an S vacancy with added NH near the interface of amorphous SiO2 on monolayer MoS2 (1.5 Å into the monolayer MoS2 from interface 1) was studied in r2SCAN+rVV10 (remark: one site in one model; shallow levels aren't counted), where its energetically favoured defect charge q throughout the energy gap of single-layer MoS<sub>2</sub> equals 0.00 e.
an O vacancy near the interface of amorphous Al2O3 on monolayer MoS2 (6.3 Å into the amorphous Al2O3 from interface 2, at a site bonded to 3 Al) was studied in r2SCAN+rVV10 (remark: one site in one model; shallow levels aren't counted; includes a wider rearrangement of the stack; a lower structure may be missing), where its energetically favoured defect charge q throughout the energy gap of single-layer MoS<sub>2</sub> equals 2 e.